Relaxed structures from a DFT study of interstitial H near the interface of HfO2/SiO2 on Si0.75Ge0.25(001) strained to Si

They can include metastable forms and reference structures, such as a clean host or a free molecule. Learned potentials proposed many of the starting structures, and made any amorphous part.

A periodic cell (Ge22H5Hf33O130Si100, charge -1), relaxed in r2SCAN:
290
Lattice="10.8885 0 0 0 10.8885 0 1.0626 -0.3853 38.1647" pbc="T T T"
O 2.841 2.778 0.05
O 8.311 8.147 0.097
Si 4.047 3.875 0.216
Si 9.475 9.283 0.194
Si 1.597 1.759 0.321
Si 1.998 7.067 0.292
Si 4.07 9.394 0.263
Si 7.207 6.994 0.394
Si 7.503 1.811 0.482
Si 9.145 3.578 0.472
Ge 2.831 0.065 1.522
Si 0.243 8.151 1.488
Si 8.513 0.06 1.628
Si 5.676 2.787 1.591
Si 3.069 5.516 1.632
Ge 5.589 8.192 1.618
Ge 8.31 5.401 1.713
Ge 0.069 2.765 1.754
Si 4.295 1.386 2.918
Si 9.81 6.8 2.947
Ge 1.558 4.219 2.99
Si 1.521 9.534 2.954
Ge 7.019 9.623 2.961
Si 6.918 4.105 3.111
Si 4.337 6.817 3.098
Si 9.767 1.304 3.163
Ge 2.935 2.742 4.343
Ge 8.403 8.166 4.334
Si 5.61 0.056 4.356
Si 8.341 2.727 4.407
Si 0.2 5.519 4.42
Si 2.911 8.212 4.353
Si 0.26 -0.035 4.454
Si 5.656 5.481 4.494
Si 6.972 1.384 5.735
Si 1.567 6.865 5.738
Si 4.281 9.564 5.748
Si 1.59 1.376 5.788
Si 4.267 4.111 5.764
Si 9.729 4.106 5.76
Si 7.04 6.839 5.808
Si 9.741 9.53 5.756
Ge 8.356 0.021 7.107
Si 0.208 2.744 7.132
Ge 5.607 2.722 7.137
Ge 2.918 5.492 7.129
Si 5.656 8.213 7.138
Si 2.964 0.051 7.155
Si 8.403 5.477 7.156
Ge 11.069 8.159 7.153
Si 9.738 1.381 8.498
Si 1.558 4.109 8.507
Ge 6.995 4.122 8.532
Si 4.319 6.838 8.512
Ge 1.565 9.575 8.533
Si 7.001 9.564 8.531
Si 4.287 1.375 8.584
Si 9.72 6.809 8.575
Si 5.685 0.032 9.932
Si 11.033 0.02 9.893
Ge 8.356 2.692 9.932
Si 2.934 2.798 9.888
Si 5.62 5.486 9.913
Si 11.12 5.456 9.896
Ge 2.969 8.183 9.937
Si 8.354 8.216 9.899
Si 1.556 1.383 11.134
Si 9.746 4.109 11.211
Si 6.976 6.867 11.228
Si 4.303 4.126 11.322
Si 1.563 6.813 11.301
Si 4.354 9.567 11.291
Si 9.685 9.559 11.332
Si 6.993 1.351 11.395
Ge 2.977 0.132 12.533
Ge 11.035 2.645 12.529
Ge 8.446 5.572 12.532
Si 11.112 8.211 12.648
Si 5.643 2.752 12.709
Si 2.951 5.524 12.686
Ge 5.655 8.161 12.734
Si 8.317 -0.044 12.805
H 7.563 4.68 13.432
Ge 1.528 4.06 13.874
Si 1.639 9.607 13.851
Si 9.775 6.878 14.02
Si 9.722 1.339 14.062
Si 4.346 1.395 14.102
Si 4.234 6.858 14.183
Ge 6.993 9.473 14.348
Si 6.29 3.342 14.89
Si 2.646 2.514 15.216
Si 10.83 5.177 15.186
Si 0.534 0.199 15.27
Si 3.238 8.745 15.33
Si 8.573 2.91 15.379
Si 5.024 10.41 15.385
Si 5.779 5.594 15.473
Si 8.21 7.725 15.564
O 1.573 1.381 15.731
O 9.642 4.144 15.711
O 7.127 6.517 15.693
H 0.683 5.744 16.333
O 3.029 3.342 16.57
O 11.167 10.27 16.686
H 5.278 -0.094 16.805
O 8.399 2.118 16.828
O 2.436 8.64 16.808
O 5.115 5.578 16.99
O 8.808 7.949 17.102
Si 1.237 9.365 17.645
O 6.627 3.678 18.016
Si 2.644 3.361 18.128
Si 7.947 2.751 18.233
O 10.062 5.888 18.215
O 1.137 3.986 18.328
Si 5.374 4.681 18.291
Si 9.747 7.471 18.34
O 11.15 8.271 18.342
O 2.704 1.863 18.718
O 9.305 3.467 18.816
O 3.923 4.128 18.807
O 1.919 10.24 18.84
Si 10.575 4.503 18.887
O 7.394 1.612 19.227
O 5.952 5.579 19.515
Si 2.067 0.737 19.662
O 8.98 7.726 19.792
O 0.585 1.296 20.059
O 6.668 10.103 20.159
Si 7.534 0.577 20.437
O 10.805 4.799 20.456
O 9.134 0.281 20.579
O 2.927 0.557 21.026
Si 6.389 5.184 21.011
Si 10.398 1.044 21.207
O 7.837 4.54 21.295
Si 9.194 7.985 21.379
Hf 6.006 8.808 21.467
O 5.297 4.141 21.643
O 6.377 6.661 21.715
O 10.367 8.948 21.737
O 3.264 5.751 21.836
O 7.11 1.197 21.86
Hf 9.731 4.471 22.001
O 10.039 2.42 22.071
O 4.157 8.23 22.069
O 7.856 8.574 22.216
O 2.849 3.136 22.335
O 9.326 6.589 22.262
O 1.557 7.692 22.312
Si 3.89 4.356 22.368
O 11.037 0.276 22.492
Si 3.019 7.179 22.538
O 5.395 10.272 22.747
Hf 3.146 1.024 22.93
O 11.295 4.815 23.333
Hf 0.69 9.228 23.276
Hf 7.584 6.634 23.505
O 2.581 9.953 23.452
Hf 6.58 0.838 23.721
O 4.899 1.945 23.752
O 1.593 1.802 23.896
O 3.836 4.589 24.027
O 6.473 5.004 23.997
Hf 10.435 1.532 24.112
O 8.862 4.867 24.134
O 8.413 1.981 24.192
O 3.343 7.196 24.216
O 5.88 7.608 24.232
Hf 1.844 3.816 24.344
Hf 4.438 9.183 24.288
O 11.466 7.825 24.82
Hf 10.431 6.034 24.904
O 10.628 10.593 24.893
O 8.73 7.457 24.963
O 6.219 10.133 25.067
O 3.718 0.323 25.228
Hf 7.507 3.604 25.181
Hf 5.039 5.916 25.154
O 11.001 3.057 25.424
O 1.376 5.472 25.646
O 6.578 1.662 25.723
Hf 4.538 2.189 25.879
O 2.714 2.999 26.07
O 5.587 4.001 26.103
Hf 2.155 7.31 26.173
O 3.712 8.763 26.196
O 6.698 6.262 26.497
O 3.758 6.016 26.677
O 8.597 9.766 26.696
O 9.786 5.989 26.779
Hf 6.811 -0.253 26.93
Hf 10.519 10.412 26.947
O 1.451 0.764 27.01
Hf 8.292 7.58 26.952
O 1.275 9.11 27.031
O 7.996 3.75 27.076
Hf 3.018 10.465 27.064
O 9.921 1.443 27.201
Hf 0.935 2.704 27.32
O 4.688 0.883 27.519
O 6.487 8.804 27.722
Hf 6.506 4.905 28.059
O 1.944 6.898 28.236
O 9.966 7.938 28.188
O 7.264 1.123 28.362
O 10.388 3.904 28.365
Hf 8.874 2.487 28.541
O 2.235 3.783 28.482
O 4.897 3.662 28.625
Hf 3.374 5.462 28.656
O 8.018 6.161 28.718
Hf 9.95 5.844 28.914
O 5.219 6.378 29.015
O 2.765 9.712 29.029
O 10.616 10.326 29.034
Hf 0.828 8.503 29.138
Hf 5.592 1.873 29.365
O 0.92 1.856 29.505
O 7.294 3.459 29.566
Hf 5.757 8.316 29.55
O 5.405 10.474 29.821
O 3.723 1.497 30.055
O 11.066 6.925 30.274
O 9.277 1.874 30.436
Hf 2.351 2.959 30.359
O 2.898 5.102 30.542
O 7.376 8.194 30.522
Hf 10.894 0.479 30.743
Hf 3.602 10.353 30.68
O 9.53 4.66 30.889
O 4.393 8.459 31.046
O 0.911 9.351 31.047
O 5.842 2.496 31.395
Hf 7.922 3.234 31.555
O 1.94 0.844 31.756
O 1.044 3.675 31.808
Si 10.566 4.493 32.109
Si 7.702 8.392 32.092
O 3.49 3.367 32.229
O 7.061 4.923 32.215
Hf 11.156 7.857 32.3
O 9.871 0.082 32.431
O 2.382 7.2 32.416
O 9.162 7.828 32.356
O 7.453 9.939 32.462
Hf 2.501 5.172 32.618
Si 4.823 2.59 32.67
O 7.793 1.691 32.778
O 11.224 5.8 32.779
O 6.487 7.58 32.905
O 3.203 9.825 32.856
O 4.255 1.103 33.033
Si 8.397 0.233 33.075
Si 2.74 0.464 33.145
O 4.712 5.931 33.09
Hf 4.042 7.939 33.119
O 9.736 3.576 33.201
Si 6.362 5.926 33.237
O 5.435 3.312 33.996
O 11.187 8.719 34.082
O 1.912 0.771 34.458
O 2.429 5.179 34.575
O 7.176 5.826 34.645
O 8.247 0.051 34.696
Si 9.963 3.424 34.867
O 3.402 7.591 34.969
O 11.494 2.876 35.187
O 8.769 2.495 35.397
O 9.625 4.906 35.4
O 9.247 7.462 35.375
O 3.474 2.538 35.458
Si 5.102 2.792 35.526
Si 10.745 8.133 35.514
Si 1.943 1.957 35.577
Si 8.478 6.054 35.605
Si 2.424 6.43 35.6
Si 7.789 1.227 35.708
O 6.177 1.554 35.654
O 11.804 6.962 35.862
O 5.438 3.793 36.766
O 10.81 9.21 36.755
O 1.848 1.27 37.035
O 2.83 5.857 37.064
O 7.862 5.982 37.101
O 8.118 0.762 37.205
H 5.781 9.576 37.214
H 10.701 3.615 37.312
O 4.02 7.907 37.948

A periodic cell (Ge22H5Hf33O130Si100, net moment 1 μB), relaxed in r2SCAN:
290
Lattice="10.8885 0 0 0 10.8885 0 1.0626 -0.3853 38.1647" pbc="T T T"
O 2.852 2.763 0.079
O 8.322 8.134 0.127
Si 4.057 3.86 0.22
Si 9.486 9.27 0.199
Si 1.602 1.747 0.325
Si 2.009 7.057 0.29
Si 4.08 9.387 0.275
Si 7.216 6.978 0.401
Si 7.511 1.802 0.482
Si 9.151 3.572 0.48
Ge 2.837 0.053 1.539
Si 0.256 8.138 1.498
Si 8.525 0.053 1.63
Si 5.687 2.772 1.606
Si 3.081 5.506 1.635
Ge 5.597 8.178 1.626
Ge 8.316 5.388 1.733
Ge 0.073 2.754 1.759
Si 4.306 1.37 2.934
Ge 1.567 4.207 2.986
Si 9.825 6.787 2.96
Si 1.529 9.521 2.97
Ge 7.032 9.612 2.959
Si 6.923 4.092 3.131
Si 4.343 6.807 3.108
Si 9.775 1.293 3.171
Ge 2.937 2.73 4.346
Ge 8.417 8.162 4.338
Si 5.624 0.03 4.369
Si 8.353 2.714 4.422
Si 0.224 5.505 4.433
Si 2.921 8.199 4.374
Si 0.267 -0.045 4.469
Si 5.658 5.473 4.511
Si 6.987 1.358 5.741
Si 1.599 1.366 5.801
Si 4.252 4.106 5.77
Si 9.751 4.093 5.768
Si 7.051 6.842 5.809
Si 1.582 6.853 5.765
Si 4.296 9.543 5.775
Si 9.75 9.518 5.772
Ge 8.365 0.002 7.134
Ge 5.596 2.703 7.112
Si 8.43 5.491 7.141
Si 2.976 0.04 7.17
Si 0.221 2.731 7.154
Ge 2.931 5.482 7.181
Ge 11.077 8.146 7.177
Si 5.668 8.183 7.178
Si 9.771 1.345 8.519
Si 1.539 4.112 8.548
Ge 7.036 4.084 8.452
Ge 1.604 9.54 8.549
Si 4.292 1.379 8.592
Si 4.38 6.772 8.576
Si 9.72 6.805 8.605
Si 7.01 9.547 8.562
Si 5.691 0.039 9.938
Si 11.06 -0.02 9.916
Ge 8.377 2.689 9.915
Si 2.926 2.795 9.903
Si 8.361 8.207 9.946
Si 11.09 5.453 9.954
Ge 3.004 8.14 9.974
Si 5.773 5.326 10.115
H 6.731 4.35 10.936
Si 1.532 1.408 11.143
Si 9.666 4.138 11.278
Si 1.541 6.822 11.337
Si 6.99 6.91 11.341
Si 4.36 9.589 11.299
Si 6.988 1.378 11.39
Si 4.224 4.107 11.407
Si 9.686 9.564 11.365
Ge 2.943 0.132 12.524
Ge 11.024 2.68 12.544
Ge 8.333 5.523 12.719
Si 2.927 5.554 12.736
Si 11.083 8.201 12.695
Si 8.316 0.005 12.803
Si 5.629 2.746 12.776
Ge 5.66 8.243 12.783
Ge 1.532 4.07 13.906
Si 1.641 9.607 13.886
Si 4.285 1.333 14.104
Si 9.755 1.334 14.075
Si 9.757 6.864 14.114
Si 6.971 4.123 14.158
Si 4.223 6.92 14.199
Ge 7.027 9.555 14.38
Si 2.626 2.502 15.245
Si 0.531 0.181 15.31
Si 8.691 2.984 15.33
Si 10.91 5.215 15.269
Si 3.245 8.772 15.371
Si 5.038 10.423 15.438
Si 5.831 5.767 15.458
Si 8.245 7.848 15.643
O 1.553 1.378 15.763
O 9.789 4.117 15.825
O 7.048 6.771 15.893
H 0.806 5.8 16.376
O 3.051 3.312 16.587
O 8.146 2.206 16.663
O 11.165 10.244 16.713
H 5.26 -0.029 16.847
O 2.448 8.643 16.834
O 5.112 5.412 16.879
O 8.878 8.082 17.147
Si 1.252 9.363 17.688
Si 2.579 3.384 18.132
O 6.451 3.543 18.076
Si 7.841 2.715 18.168
O 1.051 3.97 18.244
O 10.017 5.909 18.173
Si 5.299 4.657 18.287
Si 9.769 7.498 18.378
O 11.2 8.253 18.398
O 9.209 3.465 18.662
O 2.677 1.906 18.755
O 3.808 4.231 18.802
Si 10.486 4.486 18.817
O 1.945 10.269 18.837
O 7.447 1.487 19.119
O 5.936 5.584 19.456
Si 2.054 0.758 19.687
O 8.987 7.733 19.808
O 11.441 1.278 20.052
O 6.658 10.064 20.144
Si 7.522 0.54 20.413
O 10.714 4.73 20.388
O 9.117 0.25 20.608
O 2.915 0.563 21.036
Si 6.378 5.186 20.966
Si 10.38 1.028 21.22
O 7.821 4.526 21.237
Si 9.184 7.986 21.401
Hf 5.99 8.792 21.473
O 5.275 4.151 21.593
O 6.376 6.655 21.677
O 7.061 1.209 21.802
O 3.24 5.749 21.824
O 10.355 8.948 21.757
Hf 9.704 4.456 21.994
O 4.14 8.221 22.046
O 10.019 2.41 22.066
O 7.844 8.567 22.228
O 2.843 3.132 22.324
Si 3.879 4.356 22.349
O 9.312 6.574 22.252
O 1.54 7.689 22.312
O 11.039 0.275 22.498
Si 3.003 7.176 22.532
O 5.382 10.269 22.736
Hf 3.138 1.024 22.945
O 11.283 4.805 23.308
Hf 0.685 9.226 23.289
Hf 7.57 6.628 23.501
O 2.577 9.946 23.451
Hf 6.569 0.841 23.692
O 4.893 1.948 23.742
O 1.583 1.804 23.895
O 3.831 4.589 24.008
O 6.46 4.996 23.979
Hf 10.427 1.53 24.12
O 8.85 4.854 24.115
O 8.399 1.97 24.166
O 3.336 7.196 24.207
O 5.869 7.604 24.207
Hf 1.837 3.818 24.332
Hf 4.43 9.184 24.287
O 11.454 7.818 24.822
Hf 10.421 6.023 24.893
O 10.628 10.591 24.894
O 8.722 7.443 24.951
O 6.214 10.136 25.048
Hf 5.029 5.91 25.144
O 3.709 0.324 25.218
Hf 7.493 3.595 25.172
O 10.991 3.063 25.418
O 1.371 5.469 25.627
O 6.571 1.66 25.704
Hf 4.533 2.186 25.879
O 2.708 3 26.058
O 5.578 3.999 26.091
Hf 2.147 7.305 26.169
O 3.707 8.76 26.19
O 6.693 6.257 26.482
O 3.75 6.011 26.668
O 8.595 9.757 26.682
O 9.782 5.982 26.769
Hf 6.811 -0.258 26.913
Hf 8.29 7.573 26.944
Hf 10.514 10.407 26.948
O 1.448 0.762 27.008
O 1.272 9.107 27.028
O 7.988 3.743 27.064
Hf 3.012 10.461 27.064
O 9.917 1.439 27.189
Hf 0.932 2.702 27.314
O 4.684 0.877 27.511
O 6.486 8.802 27.713
Hf 6.502 4.901 28.05
O 1.936 6.89 28.23
O 9.965 7.931 28.18
O 7.259 1.118 28.347
O 10.382 3.899 28.359
Hf 8.869 2.481 28.534
O 2.234 3.777 28.477
O 4.897 3.654 28.613
Hf 3.371 5.458 28.651
O 8.015 6.157 28.707
Hf 9.948 5.84 28.909
O 5.216 6.374 29.005
O 2.763 9.706 29.025
O 10.612 10.32 29.032
Hf 0.826 8.497 29.135
Hf 5.591 1.866 29.359
O 0.918 1.853 29.505
Hf 5.759 8.313 29.545
O 7.292 3.454 29.56
O 5.403 10.468 29.816
O 3.723 1.491 30.053
O 11.061 6.922 30.272
O 9.27 1.865 30.429
Hf 2.351 2.954 30.356
O 2.898 5.097 30.538
O 7.376 8.189 30.523
Hf 10.893 0.475 30.741
Hf 3.601 10.346 30.676
O 9.53 4.651 30.891
O 4.396 8.453 31.044
O 0.911 9.346 31.044
O 5.845 2.488 31.393
Hf 7.922 3.227 31.55
O 1.941 0.84 31.757
O 1.048 3.671 31.807
Si 10.569 4.487 32.109
Si 7.703 8.389 32.092
O 3.495 3.364 32.227
O 7.067 4.914 32.225
Hf 11.156 7.852 32.296
O 9.874 0.078 32.432
O 2.385 7.195 32.415
O 9.164 7.828 32.36
O 7.454 9.937 32.463
Hf 2.505 5.167 32.613
Si 4.826 2.585 32.668
O 7.798 1.69 32.785
O 11.226 5.796 32.778
O 6.491 7.575 32.908
O 3.206 9.821 32.855
O 4.256 1.101 33.039
Si 8.4 0.23 33.075
Si 2.743 0.459 33.145
O 4.716 5.926 33.093
Hf 4.046 7.934 33.114
O 9.747 3.568 33.207
Si 6.366 5.922 33.24
O 5.436 3.305 33.999
O 11.193 8.706 34.087
O 1.919 0.765 34.462
O 2.431 5.171 34.576
O 8.255 0.045 34.699
O 7.178 5.823 34.654
Si 9.97 3.417 34.868
O 3.408 7.586 34.971
O 11.499 2.869 35.205
O 8.779 2.489 35.41
O 9.632 4.897 35.409
O 9.253 7.454 35.393
O 3.481 2.53 35.477
Si 5.108 2.782 35.526
Si 10.753 8.121 35.517
Si 1.949 1.949 35.58
Si 8.483 6.044 35.608
Si 2.432 6.423 35.596
Si 7.797 1.221 35.707
O 6.184 1.547 35.661
O 11.813 6.954 35.878
O 5.446 3.777 36.777
O 10.817 9.197 36.766
O 1.857 1.259 37.044
O 2.843 5.85 37.065
O 7.875 5.966 37.113
O 8.12 0.756 37.211
H 5.796 9.577 37.235
H 10.714 3.628 37.329
O 4.029 7.903 37.963

A periodic cell (Ge22H5Hf33O130Si100, charge +1), relaxed in r2SCAN:
290
Lattice="10.8885 0 0 0 10.8885 0 1.0626 -0.3853 38.1647" pbc="T T T"
O 2.835 2.765 0.092
O 8.303 8.137 0.141
Si 4.043 3.861 0.215
Si 9.471 9.269 0.193
Si 1.585 1.748 0.318
Si 1.992 7.053 0.282
Si 4.063 9.388 0.268
Si 7.199 6.978 0.393
Si 7.498 1.801 0.474
Si 9.137 3.571 0.475
Ge 2.818 0.054 1.529
Si 0.237 8.133 1.488
Si 8.509 0.051 1.625
Si 5.671 2.769 1.597
Si 3.065 5.504 1.629
Ge 5.579 8.177 1.619
Ge 8.296 5.385 1.725
Ge 0.057 2.75 1.757
Si 4.286 1.37 2.923
Si 9.801 6.786 2.95
Ge 1.549 4.21 2.982
Si 1.512 9.517 2.956
Ge 7.011 9.612 2.953
Si 6.907 4.085 3.121
Si 4.327 6.804 3.099
Si 9.757 1.29 3.166
Ge 2.921 2.731 4.339
Ge 8.393 8.158 4.33
Si 5.602 0.035 4.358
Si 8.334 2.709 4.414
Si 0.194 5.503 4.422
Si 2.901 8.195 4.355
Si 5.641 5.465 4.498
Si 0.249 10.836 4.455
Si 6.965 1.36 5.737
Si 1.557 6.849 5.743
Si 1.577 1.362 5.784
Si 4.246 4.098 5.766
Si 9.723 4.091 5.762
Si 7.034 6.823 5.802
Si 4.274 9.541 5.751
Si 9.732 9.513 5.76
Si 2.951 0.033 7.145
Ge 8.344 -0.004 7.119
Ge 5.599 2.71 7.124
Si 11.079 2.722 7.138
Ge 2.896 5.473 7.144
Si 5.643 8.179 7.142
Si 8.407 5.474 7.152
Ge 11.058 8.142 7.16
Si 9.723 1.359 8.511
Si 1.519 4.101 8.521
Ge 6.99 4.118 8.508
Si 4.302 6.812 8.53
Si 7.001 9.512 8.531
Ge 1.557 9.563 8.531
Si 4.279 1.361 8.561
Si 9.715 6.795 8.593
Si 5.662 -0.013 9.89
Si 11.018 -0.008 9.902
Ge 8.348 2.71 9.923
Si 2.911 2.772 9.863
Si 11.087 5.44 9.941
Si 5.639 5.467 9.92
Ge 2.945 8.163 9.943
Si 8.351 8.181 9.936
Si 1.527 1.389 11.125
Si 7.014 1.285 11.325
Si 4.257 4.135 11.294
Si 9.705 4.094 11.279
Si 1.548 6.8 11.327
Si 6.968 6.835 11.285
Si 4.361 9.539 11.28
Si 9.684 9.536 11.358
Ge 2.909 0.06 12.483
Si 5.413 2.485 12.537
Ge 11.054 2.656 12.559
Si 2.971 5.53 12.703
Ge 8.371 5.508 12.663
Si 11.079 8.166 12.696
Si 8.325 -0.02 12.802
Ge 5.679 8.191 12.759
H 6.293 3.25 13.687
Ge 1.565 4.077 13.885
Si 1.622 9.576 13.896
Si 4.203 1.255 14.103
Si 9.763 1.315 14.074
Si 9.744 6.841 14.13
Si 4.223 6.911 14.184
Si 7.212 4.33 14.377
Ge 7.038 9.534 14.353
Si 0.529 0.161 15.324
Si 2.607 2.509 15.254
Si 10.979 5.228 15.282
Si 8.827 2.956 15.426
Si 3.239 8.752 15.372
Si 5.048 10.381 15.419
Si 5.807 5.856 15.536
O 1.532 1.383 15.749
Si 8.26 7.878 15.668
O 9.955 4.062 15.89
O 7.006 6.874 15.966
H 0.886 5.871 16.348
O 3.056 3.302 16.589
O 8.235 2.167 16.717
O 11.187 10.23 16.724
H 5.269 -0.026 16.812
O 2.464 8.633 16.835
O 5.071 5.459 16.919
O 8.933 8.104 17.141
Si 1.278 9.356 17.712
O 6.497 3.588 17.966
Si 2.594 3.37 18.149
O 10.042 5.911 18.146
Si 7.86 2.734 18.201
O 1.076 3.981 18.254
Si 5.32 4.653 18.301
Si 9.797 7.497 18.393
O 11.232 8.242 18.412
O 2.682 1.885 18.743
O 9.226 3.485 18.684
O 3.843 4.191 18.808
Si 10.511 4.503 18.837
O 1.977 10.263 18.845
O 7.39 1.552 19.166
O 5.969 5.557 19.465
Si 2.072 0.751 19.709
O 8.998 7.727 19.802
O 0.568 1.269 20.056
O 6.656 10.084 20.147
Si 7.517 0.558 20.432
O 10.734 4.77 20.397
O 9.12 0.284 20.564
O 2.936 0.566 21.048
Si 6.396 5.189 20.992
Si 10.38 1.038 21.218
O 7.838 4.525 21.244
Si 9.195 7.995 21.4
Hf 5.994 8.813 21.493
O 5.286 4.157 21.604
O 6.393 6.669 21.673
O 10.375 8.956 21.726
O 7.082 1.207 21.832
O 3.252 5.753 21.822
Hf 9.72 4.468 22.012
O 4.144 8.227 22.021
O 10.029 2.426 22.054
O 9.32 6.586 22.25
O 7.861 8.585 22.223
O 2.858 3.134 22.329
O 1.547 7.693 22.307
Si 3.888 4.363 22.359
O 11.014 0.277 22.5
Si 3.012 7.184 22.526
O 5.376 10.287 22.749
Hf 3.157 1.031 22.969
O 11.297 4.816 23.311
Hf 0.689 9.229 23.284
Hf 7.583 6.648 23.509
O 2.577 9.95 23.451
Hf 6.577 0.847 23.721
O 4.907 1.964 23.76
O 1.585 1.807 23.89
O 3.836 4.603 24.013
O 6.472 5.015 23.975
Hf 10.43 1.532 24.128
O 8.862 4.864 24.11
O 8.407 1.983 24.171
O 3.347 7.211 24.201
O 5.877 7.624 24.195
Hf 1.845 3.822 24.34
Hf 4.429 9.196 24.299
O 11.463 7.823 24.817
Hf 10.43 6.029 24.904
O 10.633 10.594 24.896
O 8.734 7.455 24.956
Hf 5.038 5.925 25.143
O 6.215 10.143 25.063
O 3.712 0.334 25.214
Hf 7.5 3.607 25.173
O 10.998 3.071 25.419
O 1.38 5.475 25.633
O 6.583 1.668 25.72
Hf 4.543 2.198 25.897
O 2.715 3.003 26.06
O 5.586 4.011 26.082
Hf 2.153 7.312 26.172
O 3.713 8.768 26.196
O 6.699 6.265 26.477
O 3.759 6.021 26.666
O 8.597 9.763 26.688
O 9.788 5.986 26.774
Hf 6.811 -0.258 26.931
O 1.449 0.769 27.006
Hf 8.294 7.582 26.953
O 1.274 9.111 27.029
Hf 10.515 10.413 26.952
O 7.994 3.751 27.064
Hf 3.012 10.468 27.069
O 9.918 1.447 27.188
Hf 0.932 2.707 27.319
O 4.689 0.873 27.514
O 6.493 8.797 27.719
Hf 6.505 4.907 28.048
O 1.94 6.895 28.231
O 9.967 7.935 28.186
O 7.264 1.121 28.358
O 10.385 3.904 28.363
Hf 8.871 2.486 28.537
O 2.237 3.778 28.478
O 4.901 3.646 28.594
Hf 3.371 5.461 28.649
O 8.016 6.164 28.707
Hf 9.948 5.843 28.914
O 5.218 6.37 29.006
O 2.761 9.712 29.025
O 10.613 10.325 29.032
Hf 0.827 8.502 29.137
Hf 5.594 1.87 29.362
O 0.917 1.856 29.503
Hf 5.76 8.309 29.549
O 7.291 3.46 29.56
O 5.404 10.465 29.813
O 3.725 1.494 30.055
O 11.064 6.925 30.276
O 9.271 1.873 30.433
Hf 2.35 2.954 30.357
O 2.903 5.098 30.537
O 7.376 8.185 30.526
Hf 10.892 0.479 30.743
Hf 3.603 10.348 30.675
O 9.527 4.658 30.892
O 4.394 8.453 31.046
O 0.909 9.351 31.046
O 5.843 2.494 31.394
Hf 7.92 3.232 31.55
O 1.94 0.846 31.757
O 1.045 3.678 31.805
Si 10.566 4.493 32.109
Si 7.7 8.392 32.095
O 3.49 3.366 32.229
O 7.063 4.917 32.225
Hf 11.152 7.856 32.294
O 9.871 0.08 32.433
O 2.381 7.2 32.416
O 9.16 7.831 32.368
O 7.449 9.941 32.461
Hf 2.502 5.172 32.609
Si 4.822 2.588 32.667
O 7.795 1.695 32.789
O 11.222 5.801 32.781
O 6.487 7.579 32.911
O 3.205 9.825 32.855
O 4.254 1.105 33.045
Si 8.396 0.233 33.071
Si 2.741 0.463 33.143
O 4.711 5.929 33.093
Hf 4.043 7.938 33.113
O 9.743 3.572 33.207
Si 6.36 5.925 33.238
O 5.43 3.31 34.001
O 11.192 8.707 34.09
O 1.914 0.767 34.461
O 2.422 5.17 34.575
O 8.25 0.045 34.697
O 7.17 5.824 34.654
Si 9.964 3.419 34.865
O 3.404 7.587 34.975
O 11.491 2.872 35.21
O 8.775 2.491 35.415
O 9.625 4.897 35.414
O 9.248 7.454 35.4
O 3.474 2.531 35.487
Si 5.101 2.784 35.522
Si 10.748 8.12 35.514
Si 1.941 1.952 35.575
Si 8.476 6.044 35.603
Si 2.425 6.424 35.59
Si 7.791 1.222 35.699
O 6.178 1.551 35.665
O 11.809 6.958 35.89
O 5.435 3.778 36.779
O 10.803 9.197 36.767
O 1.842 1.262 37.042
O 2.836 5.844 37.062
O 7.862 5.966 37.11
O 8.11 0.753 37.208
H 5.782 9.577 37.23
H 10.71 3.632 37.332
O 4.009 7.906 37.968
